{"formula": "amorphous SiO2 after drying, with exposed, strained Si and a free OH coverage of 1.4 per nm²", "case": "bis(ethylbenzene)molybdenum adsorbed, 1.45 nm² supercell", "xc": "HSE06-D3(BJ)//r2SCAN+rVV10", "remark": "not checked against measurements; one patch of a glass that a learned potential made; the slab has a lower form", "molecular adsorption energy (negative if bound) [eV]": -1.13}